Simulation summary

Ti3TaNb2Ru6 (P-3m1), (10-10) surface, 11.4 Å film by HISS => electron work function 3.71 eV
K2NaScF6 (I4/m), (100) surface, 11.9 Å film by DFT-LDA => E_vac − E_VBM 7.01 eV
TiNb14Al (P4/mmm, No. 123), neutral V_Nb center (site 3 of 5), pure-element reservoirs, 32-atom supercell by r2SCAN meta-GGA => formation energy 3.06 eV
famatinite-type Cu3AsSe4 by BLYP => density of electronic states g(E) within roughly 0.4 eV on either side of the Fermi level 0.395 states/eV per atom
BaTeS3 (Pnma), (001) surface, 22.0 Å film by HSE06 hybrid DFT => conduction band minimum below the vacuum level 2.55 eV
Ca3MgIn12 (P4/mmm, No. 123), neutral Mg_Ca center (site 1 of 2), 32 atoms per supercell by r2SCAN meta-GGA => average nearest-neighbor outward relaxation at the defect site -0.037 Å, largest displacement of a host atom 0.062 Å
K2MnI5 (I4mm), neutral I vacancy (1-fold site), 32-atom cell by GAM => net μ_spin per cell 17 μ_B, highest spin moment of any atom 4.251 μ_B
PtSi2 (Fm-3m, No. 225) by r2SCAN meta-GGA => density of electronic states g(E) within roughly 0.4 eV on either side of the Fermi level 0.264 states/eV per atom